DFT results

formula & theory & n-type SBH [eV] & work per unit area to separate the interface into two free surfaces [J/m^2] & depth of the electron chemical potential in the slab's own bands [eV] & log10 of the p-type contact resistance-area product [Ω cm²] \\
\hline
A-type NiSi$_2$/Si with P on 1/3 of the sites in plane 2 at a doping level of 3 × 10²⁰/cm³ & LDA & -0.110 & 2.52 & 0.11 & -8.38 \\